DFT results

Calculations on an O atom (in C5H5FeO3; bonded to O and C; one of 2 alike) of the adsorbed product of the step O-Fe(C5H5)* + O3 → O-Fe(C5H5O3)* (earlier: FeCp2 binds at O-H and loses Cp as CpH) on α-cristobalite SiO2(101) surface with 4.9 single silanol groups per nm² (adsorbed at a surface density of 0.61 × 10¹⁴ per cm²) with r2SCAN ΔSCF on r2SCAN+rVV10 geometries (remark: not checked against measurements; the product may have lower forms; less sure, as electrons probably drifted into a level that the hole pulls down) yield an O 1s binding energy minus that of O bonded to O in gaseous O3 of -2.70 eV and a final-state relaxation contribution to the O 1s chemical shift referenced to O bonded to O in the free O3 molecule of -1.71 eV. With rev-vdW-DF2, we obtain for an ordered monolayer of the phosphonic acid C6H2F5O3P (R-PO(OH)2 → RPO3H* + ½ H2, R = pentafluorophenyl) on bare Ta(110) (4.35 molecules per nm², 2 per cell) (remark: this kind of calculation missed its lab check; such changes were mostly too negative) a work function shift relative to the uncoated surface of -1.13 eV. With r2SCAN, we obtain for tin on the indium site with added fluorine near the interface of a-HfO2 on a-In2O3 (0.3 angstroms inside the In2O3 (amorphous) from interface 1) (remark: one site in one model; includes a wider rearrangement of the stack; not checked against measurements) an energy gain on capture of a free F atom (positive if bound), Fermi level at the a-In2O3 valence band maximum of 2.97 eV. With HSE06, we obtain for a Sc–Li defect pair (Sc_Al–Li_Al) in AlN (charge -1, spin 1/2, about Cs symmetry, nucleus: N with 4 Al at 1.89 to 1.91 Å, 2.89 Å from the atom with the most spin, mean of 2 alike) a p-orbital spin population in the atom's PAW sphere of 0.030 electrons. With HSE06//r2SCAN+rVV10, we obtain for an isolated Cr adatom on clean m-ZrO2(-111) (remark: the same calculation in r2SCAN+rVV10 missed its lab check on barriers; assumes that the spin changes freely along the path) a lowest hopping diffusion barrier of 0.618 eV. Calculations on the etch step (*C)3Si• + CH2F2(g) → (*C)3SiF + CH2F(g) (the dangling bond taking F from CH2F2) on 4H-SiC(0001), with one H on each top Si atom (0.98 nm² cell) with HSE06-D3(BJ)//r2SCAN+rVV10 with a ωB97M-V cluster correction (remark: not checked against measurements; on the hexagonally stacked one of this polytype's two terraces) yield a reactant adsorption energy (negative if bound) of -0.13 eV, an overall reaction energy (isolated reactants to isolated products) of -1.56 eV, a ΔE (separated reactants → adsorbed products) of -1.71 eV and a desorption energy E_des of the volatile product of 0.16 eV. With r2SCAN+rVV10, we obtain for Zn/Zr co-substituted AlN in the layered hexagonal phase, kept flat, with cation-site fractions of 16.7% and 16.7%, respectively (film constrained in plane to the (0001) net of the wurtzite phase, equibiaxial strain 0%, alloy modeled by one Al32Zn8Zr8N48 SQS) (remark: not checked against measurements) a lattice constant a of 3.221 Å and a cell length c of 4.643 Å. Calculations on Co on Ga's site in β-Ga2O3 (C2/m) (on the Ga site with 6 O neighbours at a mean 2.00 Å, net spin 1 μB at charge +1 and 0 μB at charge 0) with HSE06 (remark: the spin is unsure; such values missed their lab check) yield a 0 K emission peak width (FWHM) for capture of a CBM electron by the +1 charge state of 0.51 eV. Calculations on a Zn atom (neighbours O at 1.95, 1.98 and 2.02 Å; H at 1.76 Å; nearest metal Zn at 2.90 Å; 1.76 Å from the defect) at an O vacancy holding two H (charge +2; as one H on metal and a hydroxyl; the missing O was bonded to 4 Zn; nearest metals Zn at 1.9 Å, Zn at 1.9 Å, Zn at 2.1 Å, Zn at 3.2 Å and Zn at 3.4 Å) in amorphous InZnO_x (In/Zn = 1/3) with r2SCAN (remark: not checked against measurements; a learned potential made the glass; without the cell's charged background, about 0.2 eV higher per unit of positive charge; with the core hole its sign may differ) yield an initial-state chemical shift of the Zn 1s binding energy from its mean in the defect-free film of 1.01 eV and a defect-induced initial-state shift in the Zn 1s binding energy of the same atom of 0.91 eV. Calculations on a shorted capacitor of tetragonal (P4mm) BaTiO3 (001) between VN(001) electrodes (16 cation planes thick, ending in TiO2 below and BaO above, rock-salt VN strained to fit the film, abrupt single-domain model, polarized away from the top interface, at the interface that the polarization points toward) with r2SCAN+rVV10 (remark: not checked against measurements) yield an O(film)–V(electrode) contacts per unit interface area of 12.7 per nm², a shortest distance from a film oxygen atom to an electrode vanadium atom of 1.96 Å, an average contact length d_avg from oxygen in the film to vanadium in the electrode of 2.00 Å, a Ti(film)–N(electrode) contacts per unit interface area of 6.4 per nm², a minimum Ti(film)–N(electrode) interatomic distance d_min of 2.11 Å and an interatomic distance averaged over Ti(film)···N(electrode) contacts of 2.11 Å. With HSE06, we obtain for a B–B defect pair (B_Si–B_Si) in Si2N2O (Cmc21) (charge -1, spin 1/2, about C1 symmetry, nucleus: O with 1 B at 1.46 Å and 1 Si at 1.61 Å, 2.47 Å from the atom with the most spin) an isotropic ¹⁷O HFCC of -21.7 MHz, an anisotropic part b of the ¹⁷O hyperfine interaction (A∥ = a_iso + 2b) of -5.12 MHz, a ¹⁷O NQCC of -6.68 MHz, an asymmetry parameter η of 0.18, a Voronoi spin population of the atom of 0.029 electrons and a PAW-sphere s spin population of the atom of 0.003 electrons. Calculations on Si at the Ge site of monolayer GeSe in its puckered, phosphorene-type phase (free-standing) with r2SCAN+rVV10+SOC (remark: such values missed their lab check) yield a (+1/0) level relative to the valence band maximum of -0.21 eV, a donor ionization energy (+1/0) of 1.77 eV and an ε(+1/0) vs. vacuum of -5.18 eV.